Simulation summary

Task: estimate the RPBE result for a neutral O vacancy (site 8 of 9) in LaYO3 in P3m1 (45-atom cell, from the pure elements) (remark: doubtful: it includes the strain energy of another functional's geometry).
Answer: ΔEf 6.0 eV